DFT results

r²SCAN+rVV10 gives ZnNiTe [R3m] a bare Drude plasma energy of 3.79 eV, a lowest bare plasma energy over all polarisations of 1.43 eV, a lowest-energy plasmon of 1.33 eV, an optical transparency window width ΔE above the plasmon of 0.00 eV, a solar absorptance αs (opaque) of 53 % and a visible light transmittance of a 10 nm film of 41 %.